At the PBE0-D3(BJ)//ωB97X-D3(BJ) level, the gas-phase adduct of SiF₂(OH)₂ with H₂O preceding protonolysis to SiF(OH)₃ and HF (spin multiplicity 1) (remark: not checked against measurements) shows a ΔH_298 with respect to the isolated reactants of -31.6 kJ mol⁻¹. According to r²SCAN-D4//ωB97X-D3(BJ), the reactant complex of the gas-phase oxygen transfer IrCl(CO)2 + N2O → IrOCl(CO)2 + N2 (singlet) (remark: not checked against measurements; strong spin-orbit coupling is left out) has a ΔH_298 with respect to the isolated reactants of -39.3 kJ mol⁻¹. According to PBE0-D3(BJ)//ωB97X-D3(BJ) (ωB97X-V for some structures), the reactant adduct in the vapor-phase ligand-exchange step WH₃(O)Cl + AlH₃ → WH₄(O) + AlH₂Cl (spin multiplicity 1) (remark: not checked against measurements) has a ΔH_298 with respect to the isolated reactants of -124.2 kJ mol⁻¹. At the PW6B95-D3(BJ)//ωB97X-D3(BJ) level, the product complex of the gas-phase protolysis Ru(MeCp)2 + N2H4 → Ru(NH2NH)(MeCp) + MeCpH (singlet; MeCpH: 1-methylcyclopentadiene) (remark: not checked against measurements) shows a ΔH_298 with respect to the isolated reactants of 129.0 kJ mol⁻¹.